Simulation summary

With TASK, we obtain for AlB2N2P (space group I-4m2) an average electron effective mass of 0.34 mₑ. Calculations on silver antimony disulfide (AgSbS2) (space group Pnma) with HSE06+D3(BJ) yield an average electron effective mass of 0.34 mₑ. With LDA, we obtain for Ga4AlP3As2 (space group R3m) an average electron effective mass of 0.14 mₑ. With SCAN, we obtain for CsLaTe2 (space group R3m) an average electron effective mass of 0.65 mₑ. With LDA, we obtain for Li2SiTe3 (space group Cc) an average electron effective mass of 0.86 mₑ. With SCAN+rVV10, we obtain for CaCd2ZnS4 (space group R3m) (remark: doubtful: the cell isn't fully relaxed) an average electron effective mass of 0.19 mₑ. Calculations on ordered K0.5Na0.5TlCl2 (space group P2/m) with PBEsol yield an average electron effective mass of 0.71 mₑ. With LDA+U, we obtain for ordered Hg0.2Zn0.8S0.2Te0.8 (space group I-4) an average electron effective mass of 0.09 mₑ. With MS1, we obtain for BiSb3Te4I4 (space group P3m1) an average electron effective mass of 0.62 mₑ. With PBEsol, we obtain for Cd6S3Se2Te (space group P-4m2) an average electron effective mass of 0.07 mₑ. Calculations on Be2ZnCdS4 (space group Pm) with LDA yield an average electron effective mass of 0.26 mₑ. Calculations on ordered Cs0.25Rb0.5Na0.25F (space group Imm2) with r²SCAN+D3(BJ) yield an average electron effective mass of 0.53 mₑ. Calculations on ordered Sc0.25Ga0.25Al0.5N (space group Pm) with MGGAC yield an average electron effective mass of 0.30 mₑ. With PBEsol, we obtain for ordered Mg0.5Cd0.25Zn0.25S (space group R3m) an average electron effective mass of 0.19 mₑ. With BLYP, we obtain for Rb2AuI (space group R-3m) an average electron effective mass of 0.40 mₑ. Calculations on SrTe2O6 (space group R3) with PBEsol yield an average electron effective mass of 1.76 mₑ.